Computed values

Within r2SCAN meta-GGA, ScMoO4Cl [C2/m] is found to have a ΔE_f of -2.63 eV per atom.
CaWON2 [#1] was studied in r2SCAN meta-GGA, where its ΔE_f equals -1.59 eV per atom.
Within r2SCAN meta-GGA, Ba5Au3 intermetallic [#140] is found to have a ΔE_f of -0.59 eV per atom.
CaLa3Al8 intermetallic [#156] was studied in r2SCAN meta-GGA, where its ΔE_f equals -0.47 eV per atom.
the potassium erbium yttrium sulfide K3Er2YS6 [#12] was studied in r2SCAN+rVV10, where its ΔE_f equals -2.21 eV per atom.
Within r2SCAN meta-GGA, Pr2Fe2O3Se2 [#139] is found to have a ΔE_f of -2.19 eV per atom.
Mg2AgGa intermetallic [#123] was studied in r2SCAN meta-GGA, where its ΔE_f equals -0.16 eV per atom.
altaite (lead monotelluride) was studied in r2SCAN+rVV10, where its ΔE_f equals -0.49 eV per atom. In experiments on it, the formation enthalpy is -70.71 kJ/mol.
Within r2SCAN+rVV10, C16H14CaN2O4 [#15] is found to have a ΔE_f of -0.41 eV per atom.
Within r2SCAN meta-GGA, the potassium silver tin fluoride K2AgSnF8 [#2] is found to have a ΔE_f of -2.51 eV per atom.
NaRhSi2O6 [#15] was studied in r2SCAN meta-GGA, where its ΔE_f equals -2.35 eV per atom.
Within r2SCAN meta-GGA, Mn3Ga intermetallic [#225] is found to have a ΔE_f of -0.16 eV per atom.